1 ML H(fcc)/Ru(0001), reaction aniline → NHPh* + H* (by N-H scission), 1.01 nm² surface unit cell
functional: r2SCAN+rVV10
remark: not checked against measurements
reaction energy before product desorption, relative to the separated reactants: 1.00 eV

an adlayer of atomic F on Si-terminated tetragonal WSi2(112), 1.24 nm² cell
functional: RPBE//rev-vdW-DF2
remark: not checked against measurements; the surface itself rearranges; may be far too high, as forms that rebuild the surface were set aside
mean formation energy per adsorbate at 19.3 per nm², against F2(g): -3.34 eV
mean formation energy per adsorbate at 23.3 per nm², against F2(g): -3.14 eV

amorphous InGaZnO_x (In/Ga/Zn molar ratio 5/1/6), O atom (bonded to 3 In and 1 Zn; 3.16 Å from the defect) at an O vacancy (charge 0; the missing O was bonded to 1 In and 3 Zn; nearest metals In at 1.5 Å, Zn at 1.5 Å, Zn at 2.4 Å, Zn at 2.9 Å and In at 3.5 Å)
functional: LAK on r2SCAN geometries
remark: such values missed their lab check; a learned potential made the glass; it may ionize in a larger cell
C_Q (e²qQ/h) of ¹⁷O: 2.46 MHz

OH adsorbed on bare cubic TaN(100), distorted, coverage 0.65 per nm², intact
functional: rev-vdW-DF2
remark: the thin slab distorts; the surface is metastable, as it has a lower form
shortest interfacial O-Ta bond, adsorbate O to substrate Ta: 1.95 angstrom

Ta(NMe2)5 adsorbed on bare NiAl(110), associative (non-dissociative) adsorption at 1.08 nm⁻²
functional: r2SCAN+rVV10
shortest nonbonded distance from H of the adsorbed species to Ni of the substrate surface: 2.75 angstrom
largest-magnitude change in Ta-N bond length on adsorption (signed): 0.020 angstrom

SiF4 on an initially clean (111) surface of Cu2O, associative (non-dissociative) adsorption at 0.81 nm⁻²
functional: ωB97M-V//r2SCAN+rVV10
remark: not checked against measurements; distant slab atoms move, so it may depend on the cell's size; the surface is metastable, as it has a lower form
binding energy to the surface (negative if bound): -1.33 eV

zinc blende Si0.5Ge0.5 (space group #216), complex of Sb incorporated on the Si sublattice and P incorporated on the Ge sublattice, ordered alloy, ground-state structure in each charge state
functional: DFT-HSE06
remark: not checked against measurements
CTL (+1/0) referenced to the valence band edge, cell volume changed hydrostatically by -1.5%: 0.577 eV
CTL (+1/0) referenced to the valence band edge, cell volume changed hydrostatically by +1.5%: 0.597 eV
ε(+1/0) − E_VBM at -2% (001) biaxial strain, lowest-energy orientation: 0.475 eV
ε(+1/0) − E_VBM at +2% (001) biaxial strain, lowest-energy orientation: 0.435 eV
Fermi level above EV at which the stable charge state changes between +1 and 0, for the lowest-energy defect orientation at -1% strain under uniaxial stress along [110]: 0.505 eV
Fermi level above EV at which the stable charge state changes between +1 and 0, for the lowest-energy defect orientation at +1% strain under uniaxial stress along [110]: 0.548 eV

reaction 3 NiCp(NO)(g) + SiCl4(g) + 7/2 H2(g) → Ni3Si(s) + 3 CpH(g) + 3 NO(g) + 4 HCl(g)
functional: r2SCAN+rVV10//rev-vdW-DF2
remark: this method missed its lab check, putting depositions too far uphill
ΔE_elec of reaction: 3.85 eV
reaction free energy at 200 °C with each gas at 1 bar: 1.71 eV
reaction free energy at 300 °C with each gas at 1 bar: 1.26 eV
reaction free energy at 400 °C with each gas at 1 bar: 0.81 eV